Calculated properties

The etch step (*O)SiF3 + H(g) → *O• + SiHF3(g) (H• breaking the last Si-O back bond, from the Si side; once the site has reacted with 1 HF) on hydroxylated α-quartz SiO2(0001) (9.7 geminal silanols/nm²) (1.44 nm² slab model) was studied in r²SCAN+rVV10, where its Si-H distance at the transition state (a bond that the reaction forms) equals 1.46 Å and its Si-O distance at the transition state (a bond that the reaction breaks) equals 2.24 Å.